Compound  Symmetry  System  Theory  Remark  Result
hexagonal dipalladium silicide  P6̄2m  K-for-Pd substitution, lowest-energy inequivalent site  r²SCAN  -  Bader charge of K 0.66 e; magnetic moment of K 0 μB; relaxation volume 19.0 Å³; shortest K-Pd distance 2.80 Å; shortest K-Si distance 3.04 Å
potassium interstitial in amorphous HfAl₂O₅  -  net charge +1, mean of the cells  r²SCAN  a learned potential made the glass  Bader charge of K (at the start of migration) 0.81 e; net spin moment (at the start of migration) 0.0 μB; distance from K to its nearest atom (at the start of migration) 2.43 Å; strain energy of the glass (at the start of migration) 0.38 eV